{"formula": "carbon ditelluride (CTe2)", "sg": "Pbcn", "case": "ε_biax = -0.8% in the (001) plane", "xc": "GW (G0W0@r2SCAN)", "computed smallest direct gap [eV]": 2.271}
{"formula": "Ag", "sg": "Im-3m", "case": "at 2 GPa", "xc": "DFT-HSE06", "computed band-gap energy [eV]": 0.00, "observed": "Ag (phase not stated) at ambient pressure: band gap = 0 eV (a metal, no gap)"}
{"formula": "Nb2Sn3Pb", "sg": "Fdd2", "xc": "rMS-RPBEl", "remark": "doubtful: it includes the strain energy of another functional's geometry", "formation energy from the elements [eV atom⁻¹]": -0.11}
{"formula": "BaCu2P2", "sg": "P4/nmm", "case": "ε_biax = +1.5% in the (001) plane", "xc": "DFT-PBEsol", "average volume per atom [A^3/atom]": 17.8}
{"formula": "Ta4ZrFe5", "sg": "P4/mmm", "case": "at 6 GPa", "xc": "DFT-PBEsol", "DOS within ~0.2 eV of EF [states/eV per atom]": 0.760, "spin polarization near the Fermi level [%]": 66.99, "modulus of rigidity (Hill average) [GPa]": 73.76, "VRH Young's modulus [GPa]": 201.1, "elastic stiffness c11 [GPa]": 365.0, "elastic stiffness c12 [GPa]": 186.1}
{"formula": "Nb4CoPt3Ge4", "sg": "Pm", "xc": "MACE-MPA-0 (machine-learned potential)", "average volume per atom [A^3/atom]": 15.6}
{"formula": "MgBeZn2S4", "sg": "I-42m", "xc": "MACE-MPA-0 (machine-learned potential)", "lowest ω_opt(Γ) (< 0 if imaginary) [cm⁻¹]": 102.5}
{"formula": "Mn2Fe2Ni3", "sg": "R3m", "xc": "MEAM (force field)", "average volume per atom [A^3/atom]": 11.6}
{"formula": "manganese tetraboride (MnB4)", "sg": "Immm", "case": "+1.5% [001]/[100] shear strain", "xc": "DFT-PBEsol", "DOS within ~0.2 eV of EF [states/eV per atom]": 0.157, "spin polarization near the Fermi level [%]": -11.73, "largest local magnetic moment (spin contribution) [μ_B]": 0.553, "E(ε) − E(0) [meV/atom]": 1.231, "shear stress τ [GPa]": 3.649}
{"formula": "C18H10Cl2N2O4", "sg": "P21/c", "xc": "r2SCAN+D3(BJ)", "maximum distance from C to its first-shell neighbors [Å]": 1.532}
{"formula": "TaTi3P2", "sg": "I4mm", "xc": "DFT-PBEsol", "remark": "without LO-TO splitting", "highest phonon wavenumber at q = 0 (without LO–TO splitting) [cm⁻¹]": 413}
{"formula": "Ag2SnSe2Te", "sg": "Cmc21", "xc": "GAM", "average volume per atom [A^3/atom]": 33.2}
{"formula": "InF", "sg": "Fm-3m", "xc": "DFT-PBEsol", "me* [m_0]": 0.14}
{"formula": "TaW2SnS8", "sg": "P3m1", "xc": "r2SCAN+D3(BJ)", "average volume per atom [A^3/atom]": 19.3}
{"formula": "Ti4AlN3 MAX phase", "case": "ε_biax = +2% in the (10-10) plane", "xc": "DFT-PBEsol", "E(ε) − E(0) [meV/atom]": 11.61, "mean biaxial stress (tension positive) [GPa]": 8.303}
{"formula": "Pt5Al", "sg": "P4/mmm", "xc": "DFT-HSE06", "DOS within ~0.2 eV of EF [states/eV per atom]": 0.762}
{"formula": "MgMnRh2", "sg": "Fm-3m", "case": "in the MgTaRh2 lattice", "xc": "r2SCAN+SOC", "DOS within ~0.2 eV of EF [states/eV per atom]": 0.885, "largest local magnetic moment (spin contribution) [μ_B]": 3.991, "maximum magnitude of the site-projected orbital moment [μ_B]": 0.021}
{"formula": "scheelite-type lutetium orthovanadate", "xc": "MS1", "median optical transition energy [eV]": 6.842}
{"formula": "C10H6Cl2N2O4", "sg": "P-1", "xc": "rVV10", "formation energy from the elements [eV atom⁻¹]": -0.35}
{"formula": "LiAs3O8", "sg": "C2/m", "case": "(001) plane strained biaxially by +3%, remaining dimensions unchanged", "xc": "DFT-r2SCAN", "mean nearest-neighbour distance [Å]": 1.735, "minimum distance from O to its nearest neighbors [Å]": 1.625, "maximum distance from O to its first-shell neighbors [Å]": 1.875}
{"formula": "ordered Ba0.5Sr0.5Cl2", "sg": "P4/mmm", "case": "(110) plane strained biaxially by +2.4%, remaining dimensions unchanged", "xc": "DFT-PBEsol", "me* [m_0]": 0.48}
{"formula": "Cu2CrSiSe4", "sg": "Pmn21", "case": "+1.2% biaxial strain in the (100) plane", "xc": "DFT-PBEsol", "magnetization M [μ_B/atom]": 0.50}
{"formula": "NiCu", "sg": "P3m1", "case": "at 8 GPa", "xc": "DFT-PBEsol", "cell parameter a [Å]": 2.446, "length of lattice vector c [Å]": 8.051, "density [g/cm^3]": 9.734, "mean nearest-neighbour distance [Å]": 2.431, "minimum distance from Ni to its nearest neighbors [Å]": 2.415, "maximum distance from Ni to its first-shell neighbors [Å]": 2.463}
{"formula": "HfZr2TaSe8", "sg": "P2/m", "case": "uniaxial [100] strain of +0.8%", "xc": "r2SCAN+D3(BJ)", "maximum distance from Se to its first-shell neighbors [Å]": 2.708, "mean lateral strain ε_lat [%]": -0.154}